compound & case & theory & remark & result \\
\hline
SiF$_3$/Ru(0001) & - & RPBE//rev-vdW-DF2 & the same calculation in rev-vdW-DF2 missed its lab check & formation energy taking HF(g), SiH$_4$(g) and H$_2$(g) as reference states -3.93 eV \\
H interstitial (H_i) near the interface, m-HfO$_2$(001) on a-SiO$_2$ & 0.9 Å into the amorphous SiO2 from interface 1, bonded to 1 O at charge +1, bonded to 1 Si at charge -1, Fermi level at the VBM of monoclinic HfO2, against H2 molecules & HISS & one site in one model; not checked against measurements & E^f (q = +1) -4.39 eV; E^f (q = -1) 5.66 eV \\
interstitial O in non-crystalline In-Zn oxide of metal ratio In:Zn = 5:1 & peroxide configuration when the defect charge is 0, one O coordinated to In at 2.16 and 2.24 Å, the other to In at 2.16 and 2.28 Å, Fermi energy at the conduction band edge, relative to ½O$_2$ & HISS & a learned potential made the glass; not checked against measurements, and a related check on crystals missed; one site in one model & defect formation energy E^f[X^q] for q = 0 0.50 eV \\
O_i in a-In-Ga-Zn-O (In:Ga:Zn = 3:2:1) & at a site where it rests at charge 0 as a peroxide ion, with O bonded to Ga at 1.97 Å, Ga at 2.02 Å, Zn at 2.15 Å, and O bonded to In at 2.18 Å, Zn at 2.24 Å, Fermi level at the conduction band minimum, against ½O2 & HSE06 (relaxed in HSE06) & a learned potential made the glass; not checked against measurements, and a related check on crystals missed; one site in one model & defect formation energy E^f[X^q] for q = 0 0.98 eV; defect formation energy E^f[X^q] for q = -1 0.45 eV; defect formation energy E^f[X^q] for q = -2 -0.48 eV \\
COOH/Ir(211) & - & optB88-vdW//rev-vdW-DF2 & the same calculation in rev-vdW-DF2 missed its lab check & formation energy taking H$_2$O(g), CH$_4$(g) and H$_2$(g) as reference states 0.56 eV \\
atomic H on H-precovered Rh(111) (6.0 H/nm²) & 1.01 nm² of surface per periodic cell & RPBE//rev-vdW-DF2 & the same calculation in rev-vdW-DF2 missed its lab check on clean surfaces & E$_{form}$ (ref. H$_2$(g)) -0.32 eV; change in E$_{ads}$ with respect to the pristine surface (positive = less strongly bound) 0.05 eV \\
fluorine-on-oxygen substitutional defect in InGaZnO$_4$ (amorphous, low density, 5.24 g/cm³) & O site, pre-defect bonds 1.99/2.00 Å to Zn and 2.05/2.16 Å to In, E$_F$ = E$_C$, vs. ½F$_2$ and ½O$_2$ & HISS & a learned potential made the glass; not checked against measurements; one site in one model & defect formation energy E^f[X^q] for q = +1 -0.16 eV \\
atomic O adsorbed on Si-terminated tetragonal MoSi2(112) precovered with 7.3 O per nm² & 1.24 nm² cell & rev-vdW-DF2 & this method missed its lab check on clean surfaces; the surface itself rearranges; the layer rearranges into a lower form than its reference; the layer has a lower arrangement that the search missed; may include a further rebuilding of the surface & ΔE$_{form}$ (ref. H$_2$O(g) and H$_2$(g)) -2.26 eV; change in E$_{ads}$ with respect to the pristine surface (positive = less strongly bound) -1.37 eV \\
Mo(PhEt) adsorbed on Mo(110) & PhEt: ethylbenzene & rev-vdW-DF2 & this method missed its lab check & formation energy relative to Mo(s), CH$_4$(g) and H$_2$(g) 5.95 eV \\
CHCC/Ti$_5$Si$_3$(0001) with mixed Si/Ti termination & - & optB88-vdW//rev-vdW-DF2 & the same calculation in rev-vdW-DF2 missed its lab check; the program warned about an electronic state & ΔE$_{form}$ (ref. CH$_4$(g) and H$_2$(g)) 2.72 eV \\
CCCHCHCHCO/Cu(111) & - & r2SCAN+rVV10//rev-vdW-DF2 & the same calculation in rev-vdW-DF2 missed its lab check & formation energy taking CH$_4$(g), H$_2$O(g) and H$_2$(g) as reference states 10.76 eV \\
Cl on O's site in amorphous In-Zn oxide (In:Zn = 1:2) & at an O site originally bonded to Zn at 1.88 Å, In at 2.03 Å, In at 2.05 Å, Fermi level at the conduction band minimum, against ½Cl2 and ½O2 & HISS & a learned potential made the glass; not checked against measurements; one site in one model; includes a lasting rearrangement of the glass & defect formation energy E^f[X^q] for q = +1 1.87 eV \\
CH/TiN(100) with mixed N/Ti termination & - & RPBE//rev-vdW-DF2 & the same calculation in rev-vdW-DF2 missed its lab check & ΔE$_{form}$ (ref. CH$_4$(g) and H$_2$(g)) 2.87 eV \\
near-interface oxygen vacancy in a-Al$_2$O$_3$/a-InGa$_3$Zn$_2$O$_8$ & 0.8 Å deep in a-InGa$_3$Zn$_2$O$_8$ from interface 2, bonded to 1 Al and 2 Ga, for E$_F$ at the valence band edge of a-InGa$_3$Zn$_2$O$_8$ and O$_2$ molecules as the reservoir & HISS & one site in one model; not checked against measurements & E^f (q = 0) 5.33 eV \\
O vacancy near the interface of orthorhombic Hf$_{0.5}$Zr$_{0.5}$O$_2$(100) on amorphous SiO$_2$ & 5.9 Å into the orthorhombic Hf0.5Zr0.5O2 from interface 1, at a site bonded to 1 Hf + 2 Zr, Fermi level at the VBM of orthorhombic Hf0.5Zr0.5O2, against O2 molecules & r²SCAN & one site in one model; not checked against measurements & E^f (q = +2) 0.56 eV; E^f (q = +1) 3.38 eV; E^f (q = 0) 6.71 eV; E^f (q = -1) 10.92 eV; E^f (q = -2) 15.26 eV \\
CH$_3$CH$_2$CH$_2$CH$_2$/CoSi$_2$(110) with mixed Co/Si termination & - & rev-vdW-DF2 & this method missed its lab check & ΔE$_{form}$ (ref. CH$_4$(g) and H$_2$(g)) 1.80 eV \\
O interstitial near the SiO$_2$/Si$_3$N$_4$ interface & 5.5 Å into the amorphous SiO2 from interface 1, bonded to 2 Si at charge 0, bonded to 2 Si at charge -2, Fermi level at the VBM of amorphous Si3N4, against O2 molecules & HSE & one site in one model; the defect moves or rebonds away from this site; not checked against measurements & E^f (q = 0) 1.12 eV \\
interstitial N$_2$ in an amorphous In–Ga–Zn oxide with atomic ratio In:Ga:Zn = 5:1:6 & site next to a void, relaxing at q = 0 to an N$_2$ molecule with one N–Zn bond of 2.43 Å and no metal bond on the other N, Fermi level at the CBM, referenced to gas-phase N$_2$ & HSE & a learned potential made the glass; not checked against measurements; without dispersion; one site in one model & defect formation energy E^f[X^q] for q = 0 0.90 eV \\
surface-bound CH$_3$CH$_2$CH on IrSi (011) in the b < a < c axis setting, Si-terminated & - & RPBE//rev-vdW-DF2 & the same calculation in rev-vdW-DF2 missed its lab check & ΔE$_{form}$ (ref. CH$_4$(g) and H$_2$(g)) 2.81 eV \\
BN adsorbed on the Si-terminated C54 TiSi$_2$(111) surface & - & r2SCAN+rVV10//rev-vdW-DF2 & the same calculation in rev-vdW-DF2 missed its lab check; the surface itself rearranges & formation energy taking BH$_3$(g), NH$_3$(g) and H$_2$(g) as reference states -0.81 eV \\
O_i in a-In-Ga-Zn-O (In:Ga:Zn = 1:4:1) & at a site where it rests at charge 0 as a peroxide ion, with O bonded to Ga at 1.92 Å, Ga at 1.95 Å, and O bonded to Zn at 2.07 Å, In at 2.25 Å, Fermi level at the conduction band minimum, against ½O2 & r²SCAN & a learned potential made the glass; not checked against measurements, and a related check on crystals missed; a single hole may be bound too weakly; one site in one model & defect formation energy E^f[X^q] for q = -1 -0.68 eV \\
SiH$_2$Cl/Ni(111) & - & RPBE//rev-vdW-DF2 & the same calculation in rev-vdW-DF2 missed its lab check & formation energy taking SiH$_4$(g), HCl(g) and H$_2$(g) as reference states -1.68 eV \\
substitutional N on the O site in amorphous In-Ga-O (In:Ga = 2:1) & on O site, pre-defect bond distances to Ga/In/In = 1.81/2.14/2.28 Å, E$_C$ − E$_F$ = 0, w.r.t. ½N$_2$ and ½O$_2$ & HSE & a learned potential made the glass; not checked against measurements, and a related check on crystals missed; one site in one model & defect formation energy E^f[X^q] for q = +1 5.38 eV; defect formation energy E^f[X^q] for q = -1 4.09 eV \\
Sc(cyclo[CCHCHCHCH]) adsorbed on Al/Sc-terminated Al3Sc(111) precovered with 13.8 Al per nm² & 1.16 nm² cell & r2SCAN+rVV10//rev-vdW-DF2 & the same calculation in rev-vdW-DF2 missed its lab check on clean surfaces; the surface itself rearranges & formation energy relative to Sc(s), CH$_4$(g) and H$_2$(g) 4.97 eV; change in E$_{ads}$ with respect to the pristine surface (positive = less strongly bound) 0.27 eV \\
CH$_2$NCH/ε-TaN(10-11) (N-terminated surface) & - & RPBE//rev-vdW-DF2 & the same calculation in rev-vdW-DF2 missed its lab check & formation energy taking CH$_4$(g), NH$_3$(g) and H$_2$(g) as reference states 1.82 eV \\
interstitial O$_2$ in an amorphous In–Ga–Zn oxide with atomic ratio In:Ga:Zn = 2:1:1 & site adjoining a void, optimized at q = 0 to O$_2$ of spin multiplicity 3, one O with no M–O bond, the other with a 2.49 Å bond to Zn, ε$_F$ at the CBM, chemical potential set by O$_2$ gas & r²SCAN & a learned potential made the glass; not checked against measurements, and a related check on crystals missed; without dispersion; one site in one model; in a larger cell the conduction band may take its electrons & defect formation energy E^f[X^q] for q = -1 0.59 eV \\
PF$_2$O/Pt(111) & - & r2SCAN+rVV10//rev-vdW-DF2 & the same calculation in rev-vdW-DF2 missed its lab check & formation energy with H$_2$O(g), PH$_3$(g), HF(g) and H$_2$(g) as reference species -3.14 eV \\
N on O's site in amorphous In-Ga-Zn oxide (In:Ga:Zn = 2:1:3) & at an O site originally bonded to Zn at 1.98 Å, Zn at 2.02 Å, In at 2.07 Å, In at 2.23 Å, Fermi level at the conduction band minimum, against ½N2 and ½O2 & HISS & a learned potential made the glass; not checked against measurements, and a related check on crystals missed; a single hole may be bound too weakly; one site in one model & defect formation energy E^f[X^q] for q = 0 5.21 eV \\
NH$_2$/CoAl(110) with mixed Al/Co termination & - & rev-vdW-DF2 & this method missed its lab check & ΔE$_{form}$ (ref. NH$_3$(g) and H$_2$(g)) -0.62 eV \\
cyclo[CCH$_2$CH$_2$CHCHCH$_2$CH$_2$CH]/θ-CuAl$_2$(001) (Al-terminated) & - & r2SCAN+rVV10//rev-vdW-DF2 & the same calculation in rev-vdW-DF2 missed its lab check & ΔE$_{form}$ (ref. CH$_4$(g) and H$_2$(g)) 8.16 eV \\
O_i near the a-HfO$_2$/a-InGaZn$_4$O$_7$ interface & 3.1 Å into the amorphous InGaZn4O7 from interface 1, bonded to 1 Ga + 1 In + 2 Zn at charge 0, bonded to 1 Ga + 1 In + 2 Zn at charge -2, Fermi level at the VBM of amorphous InGaZn4O7, against O2 molecules & HISS & one site in one model; includes a wider rearrangement of the stack; not checked against measurements & E^f (q = 0) 0.36 eV; E^f (q = -1) 3.25 eV; E^f (q = -2) 5.36 eV \\
interstitial F in amorphous Ga-Zn oxide (Ga:Zn = 2:1) & at a site where it rests at charge -1 as a fluoride ion, with F bonded to Zn at 2.04 Å, Zn at 2.09 Å, Zn at 2.27 Å, Zn at 2.39 Å, Fermi level at the conduction band minimum, against ½F2 & r²SCAN & a learned potential made the glass; not checked against measurements; one site in one model & defect formation energy E^f[X^q] for q = -1 -3.74 eV \\